compound & space group & system & method & result \\
\hline
Mn$_3$ZnO$_7$ & R$\bar{3}$, No. 148 & - & r2SCAN+SOC & m$_{orb}$(Mn) for M ∥ c -0.014 μB \\
Ga$_2$Au$_2$HfBa & P$\bar{6}$m2, No. 187 & 197Au Mössbauer spectroscopy & r²SCAN & QS(Au) 3.72 mm/s; V$_{zz}$ at the Au nucleus 35.0 ×10²¹ V/m²; η of the EFG at Au 0.00 \\
titanium difluoride (TiF$_2$) & Pc, No. 7 & - & r2SCAN+U+rVV10 shifted to the HSE06 gap & long-wavelength index of refraction 2.27; ε$_∞$ 5.38; optical constant n at 589 nm 2.88; long-wavelength birefringence 1.179; optical birefringence at 589 nm 2.079; absorption threshold for vertical transitions at α = 1 μm⁻¹ 1.83 eV \\
La2IrZn3Ga4 & P-4m2 & - & r²SCAN & magnitude of the Ir quadrupole coupling constant 360 MHz; highest NQR transition frequency for Ir 180 MHz \\